DFT results

| compound | space group | system | method | remark | result |
|---|---|---|---|---|---|
| the reaction cyclo[CCHCHCHCH]* + O* → cyclo[CCCHCHCH]* + OH* on Mo(111) | - | - | rev-vdW-DF2 | not checked against measurements | reaction energy with each species adsorbed separately -0.12 eV |
| m-ZrO2 | - | interstitial N, charge state 0, total spin 1/2, approximate point group C1 | PBEsol on HSE06 geometries | this charge is never the stable one | net spin magnetization summed over all N sites 0.62 electrons; net spin magnetization summed over all O sites 0.37 electrons; net spin magnetization summed over all Zr sites 0.01 electrons |
| gas-phase insertion MoH2Cp2 + SiCl2 → MoH(SiHCl2)Cp2 | - | - | PBE0-D3(BJ)//ωB97X-D3(BJ) | the same calculation in ωB97M-V missed its lab check on activation energies; part of the path wasn't followed, so the barrier may be higher | enthalpy of the singlet transition state relative to the separated reactants at 298 K -5.1 kJ/mol |
| the gas-phase dissociation MgH(NH2)⁻ → MgH⁻ + NH2 | - | - | ωB97M-V//ωB97X-D3(BJ) | not checked against measurements; the ion is at best metastable | dissociation energy (T = 0 K) 2.83 eV |
| amorphous multicomponent oxide with In, Ga and Zn cations in a mole ratio of 5:1:6 | - | mean spectrum of 8 random O atoms, defect-free quenched configuration #4, spectral broadening 1 eV, measured ZnO peak used as the energy calibration standard | r2SCAN with half a core hole | not checked against measurements; a learned potential made the glass | height of the only peak in the O K-edge absorption cross-section 0.99 Mb |
| aqueous cleavage of the Si-H bond of Si(OSiH3)(SiH3)(OH)-H (a cluster model of silicon with oxygen) by water | - | microsolvated by 3 additional waters, in pure water, associative channel, not the lowest located | r2SCAN-D4/SMD//B3LYP-D4 | this method missed its lab check | Δ‡G at 25 °C (greatest increase from the reactants or any preceding local minimum) 76.6 kJ/mol |
| gaseous Ni(CO)3(NH3)⁻ | - | doublet, in loosely held pieces, anion of: amminetricarbonylnickel | ωB97X-D3(BJ) | - | ZPE correction 1.601 eV |
| amorphous InGaZnO4 (cooled at 3 K/ps) | - | 24 Zn atoms, defect-free, quenched sample 2 | r²SCAN | not checked against measurements; a learned potential made the glass | standard deviation of per-atom Zn 1s binding-energy shifts in the initial-state approximation 0.33 eV; lowest Zn 1s core-electron binding energy (CEBE) shift from the site average in the initial-state picture -0.96 eV; maximum initial-state Zn 1s binding-energy shift relative to the mean over these atoms 0.73 eV |
| clean TiN(100) vs. a-SiO2 with 4.1 OH/nm² | - | initial uptake of MoCl5 after the inhibitor butyltrihydroxysilane (100 Pa; a full layer wherever it stays), precursor pressure at the surface 10 Pa | transition-state theory on optB88-vdW//r2SCAN+rVV10 (no better than guessing on published processes) | r2SCAN+rVV10 missed its lab check on sticking probabilities; first steps on ideal surfaces, not a film's selectivity; one patch of a glass that a learned potential made; the slab has a lower form; this approach missed its lab check on selectivity; uptake on SiO2 is rough; uptake on TiN(100) is rough | orders of magnitude in uptake-rate ratio, TiN(100) over SiO2, at 250 °C -49.3; orders of magnitude in uptake-rate ratio, TiN(100) over SiO2, at 400 °C -38.7 |
| step in which adsorbed TiBr4 and adsorbed SiCl3 react to give adsorbed TiBr3 and adsorbed SiBrCl3 on Si-terminated C54-TiSi2(111) | - | - | rev-vdW-DF2 | this method missed its lab check; close to its periodic image, so may depend on the cell's size; further bonds break past the saddle | E_a relative to separately adsorbed reactants 1.59 eV |
| bond scission step MoNCl4* → MoCl4* + N* on the Mo/N-terminated (001) facet of β-Mo2N | - | - | RPBE//rev-vdW-DF2 | the program warned about an electronic state; a much lower path may exist | activation energy (E_a) relative to the adsorbed reactant state 1.94 eV |
| HfO2 in the polar orthorhombic Pca2_1 structure with Al replacing 12.5% and Si replacing 6.25% of the cations, charge-balanced by vacancies on 3.12% of the O sites | - | cell and ions relaxed to zero stress, single Hf26Al4Si2O62 SQS cell, single-domain state, 1 along the long axis, 3 along P measured from the fluorite phase | LDA | not checked against measurements | elastic constant C44 64 GPa; elastic constant C55 51 GPa; elastic constant C66 88 GPa |
| Mo at the Σ5 (210)[001] symmetric tilt grain boundary in fcc Rh | - | substituting for Rh, 3.1 solute atoms per nm² | PBEsol + Landauer transport | the same calculation in r2SCAN missed its lab check on pure metals' clean boundaries; may not be converged | RA_doped − RA_clean 0.131 fΩ m²; specific resistance 0.449 fΩ m²; electron reflection coefficient R (mean) 51.2 %; Landauer conductance divided by cross-sectional area 1.142 ×10¹⁵ S/m² |
| amorphous multicomponent oxide with In, Ga and Zn cations in a mole ratio of 4:2:3 | - | O atom (bonded to 3 In and 1 Zn; 3.10 Å from the defect) at an O vacancy (charge +2; the missing O was bonded to 2 In, 1 Ga and 1 Zn; nearest metals In at 2.0 Å, Zn at 2.3 Å, Ga at 2.3 Å, In at 2.7 Å and In at 3.4 Å) | r²SCAN | such values missed their lab check; a learned potential made the glass; the structure isn't a minimum in HSE06 | ¹⁷O NMR quadrupolar coupling parameter C_Q -2.22 MHz; quadrupolar asymmetry parameter η_Q 0.85 |
| InP (F-43m) with Te on 3.7% of the P sites (7.3×10²⁰ cm⁻³) | - | periodic array of neutral dopants, at the undoped r2SCAN+rVV10 lattice, no spin-orbit coupling | LAK on r2SCAN geometries | not checked against measurements | calculated bandgap of the undoped material 1.599 eV |
| a-SiO2 slab with 4.1 surface OH per nm² | - | reaction acetone → C3H6O* (in which the surface's O-Si bond parts), 1.45 nm² of surface per supercell | r2SCAN+rVV10 | one patch of a glass that a learned potential made; the slab has a lower form | q_Bader of the reacting Si atom at the transition state 3.34 e; q_Bader of the reacting C atom at the transition state 0.87 e |
| monoclinic ordered In0.125Al0.875N | #8 | Mn at the Al position, ordered compound, not a random alloy, Wyckoff site 4b, 4 × N at d_avg = 1.90 Å | DD-RSH-CAM | this method missed its lab check on levels | ZPL (e⁻ capture at q = 0) 3.01 eV; lattice reorganization energy λ (e⁻ capture, initial q = 0) 0.87 eV; mean phonon energy E_ph for capture of an electron by the 0 charge state 85 meV; lower bound on the HR factor for electron capture at charge 0 10.1; classical energy barrier to non-radiative electron capture by the defect in charge state 0 1.32 eV; emission peak energy for radiative electron capture in charge state 0 2.14 eV |
| Sb in place of one Ti atom 2.2 Å below the Ti(0001) surface | - | - | BEEF-vdW on rescaled rev-vdW-DF2 geometries | the same calculation in rev-vdW-DF2 missed its lab check on pure metals; magnetic, but relaxed without spin | substitutional incorporation energy (Sb source: gaseous SbH3 minus 3/2 H2, Ti sink: crystalline Ti) -2.14 eV |
| gaseous Si2Cl6⁺ | - | doublet, cation of: hexachlorodisilane (HCDS) | ωB97X-D3(BJ) | - | Si–Si interatomic distance 2.616 Å; distance from central Si to ligand Cl 1.980 Å; Cl-Si-Cl angle (at the central atom) 116 degrees; Cl-Si-Si angle (at the central atom) 101 degrees |
| H2SO4-assisted hydrolysis of the Si–N bond in the silicon nitride cluster model Si(NH2)2F-NHSiH3 in aqueous solution | - | explicit solvation by 3 extra waters, 1 molar etchant in preassociated form, associative channel | ωB97M-V/C-PCM//B3LYP-D4 | this method missed its lab check | Gibbs free energy of the reactant complex relative to the separated reactants at 25 °C 1.3 kJ/mol; relative free energy ΔG of the adduct IM1 at 25 °C (separated reactants taken as zero) -37.0 kJ/mol; ΔG(TS2, 2 H transfers) vs. separated reactants at 25 °C -24.8 kJ/mol; second-intermediate free energy referenced to the free reactants (adduct, 25 °C) -73.9 kJ/mol; Gibbs free energy of TS3 (Si-O bond formation) relative to the separated reactants at 25 °C -61.9 kJ/mol; Gibbs energy of the third reaction intermediate (adduct) minus the summed Gibbs energies of the individual reactants at 25 °C -77.8 kJ/mol |
| an SnS-type monolayer of GeSe | - | at +2% biaxial strain, relaxed from a polar start | r²SCAN | not checked against measurements | 2D stress in the armchair direction (tensile positive) 0.57 N/m; 2D stress in the zigzag direction (tensile positive) 1.13 N/m |
| gaseous SnMe3(acac) | - | name: (acetylacetonato)trimethyltin | ωB97M-V//ωB97X-D3(BJ) | - | carbon 2p content of the orbital vacated by vertical electron removal 61 %; oxygen 2p content of the orbital vacated by vertical electron removal 34 %; rms radius of the hole orbital for vertical ionization 1.8 Å |
| amorphous SiOCN containing 11 atomic percent hydrogen (modeled as Si40O40N18C10H14) | - | reaction Si-O + H2 → Si-H + H-O of one molecule with one Si-O bond, a single typical 1.62 Å bond between the attacked Si (bound to 3 O, 1 N) and the leaving O (bound to 2 Si, bond angle 120°) | rev-vdW-DF2 on r2SCAN+rVV10 geometries | the same calculation in r2SCAN+rVV10 missed its lab check on reaction energies; the glass is a bond-switching model; the attacked bond doesn't fully break | overall reaction energy from the free gas molecule and guest-free glass to the product (negative if downhill) 1.69 eV |
| aqueous conversion of [Co(C2H4O7P2)(H2O)3]⁻ (octahedral, quintet, ligand bound by 1 alcohol O and 2 phosphoryl O, protonated at phosphoryl O) to [Co(C2H4O7P2)(H2O)2]⁻ (trigonal bipyramidal, quintet, ligand bound by 1 alcohol O and 2 phosphoryl O, protonated at phosphoryl O) | - | balanced by liquid water; ligand, in any protonation state: 1-hydroxyethane-1,1-diphosphonate | PBE0-D3(BJ)/SMD//B3LYP-D4 with no outer waters | not checked against measurements; a ligand is largely a radical, so the oxidation state is only formal | standard free energy change ΔG° at 25 °C 11.2 kJ/mol |
| the reaction CH3NCH* → CH3N* + CH* on Al-terminated θ-CuAl2(001) | - | - | harmonic transition-state theory on RPBE//rev-vdW-DF2 | - | log10 of the forward rate constant in s⁻¹ at 200 °C 1.7; log10 of the forward rate constant in s⁻¹ at 300 °C 3.7; log10 of the forward rate constant in s⁻¹ at 400 °C 5.1; log10 k_b (s⁻¹ per site, unit coverages) at 300 °C -6.9 |
| adsorbed HF on clean GaN(10-10) | - | coverage 1.01 per nm², reacted: split into F (on Ga) and H (on N), 1 F-H bond opened | r2SCAN+rVV10 | - | summed Bader charge over the original adsorbate atoms -0.38 e; VL shift upon adsorption 0.45 eV |
| amorphous In-Ga oxide (In:Ga = 3:1) | - | In atom (bonded to 5 O; 3.02 Å from the defect) at an O vacancy holding two H (charge 0; as two H on metals; the missing O was bonded to 1 In and 2 Ga; nearest metals Ga at 1.9 Å, Ga at 2.0 Å, In at 2.3 Å, In at 3.2 Å and Ga at 3.2 Å) | r²SCAN | such values missed their lab check, which had only other elements; a learned potential made the glass; the sign means little, as η is near 1 | quadrupole coupling constant C_Q of ¹¹⁵In 188 MHz; quadrupolar asymmetry parameter η_Q 0.93 |
| O-atom loss on electron ionization of gaseous TiOBr (products: TiBr⁺ + O + 2 e⁻) | - | - | B2GP-PLYP-D3(BJ)//ωB97X-D3(BJ) | not checked against measurements | thermochemical threshold at 0 K 14.13 eV |
| gaseous SeO2F⁺ | - | singlet, rearranged, cation of: fluorodioxoselenium | ωB97X-D3(BJ) | - | ZPE correction 0.236 eV |
| interstitial H near the interface of amorphous HfO2 on amorphous SiO2 | - | 0.7 Å into the amorphous SiO2 from interface 2, bonded to 1 O at charge +1, bonded to 1 Hf at charge -1 | HISS | one site in one model; a metastable level in HSE06; the H stays a proton, with its electrons on the stack's own atoms; its depth differs with its charge; the same calculation in HSE06 missed its lab check | defect level (+1/0) above E_V of a-HfO2 5.98 eV; defect level (0/-1) above E_V of a-HfO2 2.79 eV |
| Al-doped t-HfO2 (P42/nmc) with 6.25% cation substitution, 1.56% charge-compensating and 3.12% uncompensated O vacancies per O site | - | zero external stress, random alloy modelled by one Hf30Al2O61 SQS | r2SCAN+rVV10 | the tetragonal cell is distorted, and is tetragonal only on average | CN_eff(Al) 4.0; average bond distance of Al to its bonded neighbors 1.793 Å; CN_eff(Hf) 6.4; average bond distance of Hf to its bonded neighbors 2.130 Å; CN_eff(O) 3.2; average bond distance of O to its bonded neighbors 2.101 Å |
| gas-phase ion-pair formation e⁻ + Ru(CO)4(thf) → Ru(CO)3(thf)⁻ + CO⁺ + e⁻ | - | thf: tetrahydrofuran | PBE0-D3(BJ)//ωB97X-D3(BJ) | not checked against measurements | thermochemical threshold at 0 K 14.36 eV |